DFT results

| crystal | space group | system | method | remark | result |
|---|---|---|---|---|---|
| amorphous 1:2:1 indium-gallium-zinc oxide | - | O atom (neighbours Ga at 1.85 Å (which has 3 O), Ga at 1.91 Å (4 O), Ga at 2.04 Å (5 O); 2.05 Å from the defect) at an O vacancy holding one H (charge 0; as H on metal; the missing O was bonded to 2 Ga and 1 Zn; nearest metals Ga at 1.6 Å, Zn at 2.1 Å, Ga at 2.3 Å, Ga at 3.1 Å and Zn at 3.1 Å) | HSE06 on r2SCAN geometries | not checked against measurements; a learned potential made the glass; this form is never the stable one in HSE06 | one-third of the trace of the ¹⁷O hyperfine tensor -34.8 MHz; ¹⁷O HFC tensor principal value of least magnitude -26.0 MHz; principal ¹⁷O HFCC (middle in magnitude) -26.6 MHz; principal value of A(¹⁷O) with the largest magnitude -51.9 MHz |
| the aqueous equilibrium [Au(H2O)4]³⁺ + SO4²⁻ ⇌ [Au(SO4)(H2O)3]⁺ + H2O | - | ligand, in any protonation state: sulfate | ωB97M-V/SMD//B3LYP-D4 with 12 explicit outer waters | this method missed its lab check; the method's mean absolute error on like measurements is 1.8 log units | log10 of the complex formation constant at 25 °C 8.0; standard Gibbs free energy change for the reaction at 25 °C -45.9 kJ mol⁻¹ |
| CdTe | F-43m | in tension along [111], other stresses relaxed | r2SCAN | - | d(Cd–Te) of the most stretched bond at tensile strain ε = 0% 2.838 angstrom; d(Cd–Te) of the most stretched bond at tensile strain ε = 1% 2.847 angstrom; d(Cd–Te) of the most stretched bond at tensile strain ε = 2.5% 2.863 angstrom; d(Cd–Te) of the most stretched bond at tensile strain ε = 5% 2.896 angstrom; d(Cd–Te) of the most stretched bond at tensile strain ε = 7.5% 2.934 angstrom; d(Cd–Te) of the most stretched bond at tensile strain ε = 10% 2.985 angstrom |
| amorphous SiO2 film surface with an areal OH density of 4.1/nm² | - | reaction C4H10O3P* + H* → C4H10 + HO3P* at a full inhibitor layer of butylphosphonic acid (bound by BuPO3H2 + OH* → PC4H10O3* + H2O; 3.4 per nm²), 1.45 nm² cell | transition-state theory on HSE06-D3(BJ)//r2SCAN+rVV10 | r2SCAN+rVV10 missed its lab check on layers' densities and losses; one patch of a glass that a learned potential made; other bonds change too; the loss may only thin the layer; the slab has a lower form; with estimated vibrations | log10 of the net rate per site in s⁻¹ at 150 °C, ignoring competing reactions -28.4; log10 of the net rate per site in s⁻¹ at 250 °C, ignoring competing reactions -20.5; log10 of the net rate per site in s⁻¹ at 350 °C, ignoring competing reactions -15.2; log10 of the net rate per site in s⁻¹ at 450 °C, ignoring competing reactions -11.3 |
| gas-phase dissociative electron attachment e⁻ + NiCpH → NiCp⁻ + H | - | - | r2SCAN-D4//ωB97X-D3(BJ) | not checked against measurements; a ground state's spin is unsure | thermochemical reaction threshold ΔE(0 K) 2.23 eV |
| reaction SiHFBrI(g) + e⁻ → SiFBrI(g) + H⁻(g) | - | - | ωB97M-V//ωB97X-D3(BJ) | not checked against measurements | thermochemical reaction threshold ΔE(0 K) 3.06 eV |
| zinc-blende InP | F-43m | germanium incorporated on the phosphorus sublattice, charge -1, no free-carrier scattering, 1e20 defects/cm³ | r2SCAN + T-matrix and Boltzmann transport | this method missed its lab check on dopants that give free carriers; the defect's scattering is probably a little low | lattice thermal conductivity κL at 300 K including only the force-constant perturbation of the defect 47.1 W/m·K |
| one N atom replacing one O atom in amorphous In-Ga oxide (In:Ga atomic ratio 1:1) | - | - | DD-PBE0 | a learned potential made the glass; not checked against measurements, and a related check on crystals missed | site-to-site standard deviation of the oxygen vacancy filling energy (from ½N2, charge 0 → -1, EF at the conduction band minimum) 0.56 eV; site-to-site standard deviation of the oxygen vacancy filling energy (from ½N2, charge +2 → -1, EF at the conduction band minimum) 0.99 eV |
| α-Al2O3 | - | complex formed by an oxygen vacancy and lanthanum incorporated on the aluminum sublattice, charge 0, atom: Al with 5 O at 1.83 to 2.03 Å, 1.9 Å from the defect | HSE06 ΔSCF on r2SCAN geometries | such values missed their lab check, which had only other elements | change in aluminum 2p binding energy from its perfect-crystal value -0.95 eV |
| pristine (010) facet of Pnma NiSi (smallest lattice constant b) | - | C atom (in C4F5; bonded to 2 F and C, and to Si of the surface) of reacted hexafluorobutadiene (split into C4F5 (on Ni and Si) and F (on Si)), coverage 0.89 per nm² | r2SCAN ΔSCF on r2SCAN+rVV10 geometries | not checked against measurements; the thin slab distorts; the surface is metastable, as it has a lower form; other products may be lower | C 1s core-electron binding energy shift (ΔCEBE) from C attached to 2 F and another C in an isolated C4F6 molecule, with the adsorbate-free slab's work function added -3.72 eV; initial-state contribution to the C 1s core-level shift relative to C bonded to 2 F and C in gas-phase C4F6 (work function of the adsorbate-free surface added) -1.11 eV; C 1s final-state shift vs. C bonded to 2 F and one C in gas-phase C4F6 after addition of the adsorbate-free substrate's work function -2.61 eV |
| isolated neutral Mn–Ru diatomic system | - | lowest electronic state found, relative to the separate atoms | scalar-relativistic ωB97M-V | not checked against measurements | potential energy of interaction with the atoms 2 Å apart -0.458 eV |
| Mo dopant at the coincidence-site-lattice interface between Ru(0001) and two stacked graphene sheets | - | one solute atom per 0.82 nm², matched at 13:16 surface cells, rotated by 13.9°, graphene strained by -1% and -1% | r2SCAN+rVV10 | the same calculation in r2SCAN missed its lab check; an idealized interface, with no sites tried inside the graphene | Rice-Wang work-of-separation change ΔW_sep per segregated atom ending up on the exposed graphene (positive if strengthening) 7.07 eV; change in the work of separation per area (solute on the graphene fracture surface) 1.38 J/m² |
| gas-phase dissociative electron attachment e⁻ + TiCl3(OiPr) → TiCl3⁻ + OiPr | - | - | ωB97M-V//ωB97X-D3(BJ) | not checked against measurements | thermochemical reaction threshold ΔE(0 K) 1.77 eV |
| clean ruthenium (10-10) surface | - | butanethiol adsorbed, 0.92 nm² cell | optB88-vdW//r2SCAN+rVV10 | not checked against measurements; its electronic state is in doubt; r2SCAN+rVV10's magnetism here may be an artefact | adsorption energy for molecular (undissociated) adsorption, negative if favourable -2.04 eV |
| amorphous indium gallium oxide with an atomic In:Ga ratio of 1:5 | - | Ga atom (bonded to 4 O; 2.28 Å from the defect) at an O vacancy (charge +2; the missing O was bonded to 3 Ga; nearest metals Ga at 2.0 Å, Ga at 2.2 Å, Ga at 2.3 Å, Ga at 3.2 Å and Ga at 3.9 Å) | HSE06 on r2SCAN geometries | such values missed their lab check; a learned potential made the glass | C_Q(⁷¹Ga) -33.9 MHz |
| gas-phase dissociative ionization e⁻ + Si(OMe)3(OiPr) → Si(OMe)3 + OiPr⁺ (rearranged) + 2 e⁻ | - | - | PBE0-D3(BJ)//ωB97X-D3(BJ) | not checked against measurements | thermochemical reaction threshold ΔE(0 K) 10.77 eV |
| bixbyite In2O3 | Ia-3 | N on O's site next to interstitial H, charge +1, spin 1/2, about C1 symmetry, nucleus: In with 5 O at 2.09 to 2.20 Å and 1 N at 2.55 Å, 2.55 Å from the atom with the most spin | PBEsol on HSE06 geometries | this charge is never the stable one; the isotropic part lacks core polarization | isotropic part of the ¹¹⁵In hyperfine interaction -148 MHz; axial hyperfine parameter b for indium-115 (with A∥ = a + 2b) 9.67 MHz |
| ScIrGe | Pnma | r2SCAN structure, axes b < a < c | r2SCAN+SOC | - | Sharvin conductance per unit area through the (111) plane 0.145 ×10¹⁵ S/m² |
| hydroxylated monoclinic HfO2(-111), with 2.3 terminal OH and 2.3 bridging OH per nm² | - | band of the bend of OH bonded to two Hf (the highest in wavenumber of 5 such; one mode per cell) at the reacting site after the step O-H* + HfI4 → O-HfI3* + HI, 1.3 nm² cell | PBEsol | not checked against measurements; the product may have lower forms | IIR per cell (E ⊥ surface) 0.1 km/mol |
| amorphous InGaZnO4 (cooled at 3 K/ps) | - | O atom (neighbours Ga at 1.82 Å (which has 4 O), Zn at 1.92 Å (4 O), Zn at 1.99 Å (4 O); 2.47 Å from the defect) at interstitial H (charge -1; as H on metal; nearest metals Zn at 1.7 Å, In at 2.0 Å, Ga at 2.4 Å, Zn at 3.0 Å and Ga at 3.1 Å) | LAK ΔSCF on r2SCAN geometries | not checked against measurements; a learned potential made the glass; usually not the lowest form at this charge; without the cell's charged background, about 0.2 eV higher per unit of positive charge | O 1s core-level shift (CLS) from the mean O binding energy in the pristine film -0.59 eV |
| dissociation of C4H4O4 into H⁺ and C4H3O4⁻ in aqueous solution | - | ligand, in any protonation state: maleate | ωB97M-V/C-PCM//B3LYP-D4 with no outer waters and a literature proton hydration energy | the same calculation in ωB97M-V/SMD missed its lab check | acid ionization constant (pK_a) at 25 °C 4.8 |
| baddeleyite (ZrO2) | - | fluorine incorporated on the oxygen sublattice, on the 4e site with 3 Zr + 1 O neighbours at a mean 2.21 Å | r2SCAN | - | unpaired electron count at charge +1 0.0; unpaired electron count at charge 0 1 |
| one titanium atom on an unsupported GaS monolayer with one sulfur vacancy on the upper side | - | - | r2SCAN+rVV10 | this method missed its lab check | transition-state energy relative to the isolated atom, for passage through the sheet -2.13 eV; energy change on moving one Ti atom from the bulk to the transition state for crossing the sheet 2.74 eV; energy difference between the penetration transition state and an adatom on the pristine sheet, positive if the transition state is higher -0.92 eV |
| elementary step RhCl(CO)* → RhCl* + CO* on Rh(111) at an I precoverage of 4.0 nm⁻² | - | 1.01 nm² cell | RPBE//rev-vdW-DF2 | the barrier may be too high, as the path starts above the reactants' lowest state; the saddle has no imaginary mode on a rigid slab | Ea from the adsorbed reactant 0.73 eV; reverse barrier height, Eb,rev, from products at infinite separation on the surface 0.57 eV; ΔETS relative to the clean surface (gas-phase reference for both) 0.80 eV |